DFT results

| Compound | Space group | Functional | Remark | Result | observed |
|---|---|---|---|---|---|
| Sn3WO6 | C2/c, monoclinic | G0W0@r²SCAN | - | calculated fundamental band gap from G₀W₀ 3.21 eV | - |
| SrAl2As2O7(0001) surface | R32, rhombohedral | r2SCAN meta-GGA | - | surface energy σ 0.80 J/m2 | - |
| Zn2SiO4-III | - | G0W0 with spin-orbit coupling | - | calculated energy band gap 5.84 eV | Zn2SiO4 (willemite, R-3): band gap 5.4 eV |
| Cd11Pt(CN2)12 | C2/m, monoclinic | B3LYP | - | average volume per atom 13.7 Å^3/atom | - |
| beta-CsCoO2 | - | r²SCAN+U | - | average volume per atom 19.3 Å^3/atom | - |
| NdMnO4 | P21/c, monoclinic | r2SCAN meta-GGA | 4f moments left out; the magnetic order is undecided | maximum atomic magnetic moment μ_max 1.47 μB; J_s 0.30 T; energy advantage of parallel spin alignment over the best alternative arrangement -1 meV per magnetic atom | - |
| ordered In1.5Ga0.5O3(12-32) surface | R-3, rhombohedral | r2SCAN meta-GGA | - | surface energy σ 1.40 J/m2 | - |
| Bi5Os2O12 | C2/m, monoclinic | r²SCAN+rVV10 | without spin-orbit coupling | calculated energy band gap 0.13 eV | - |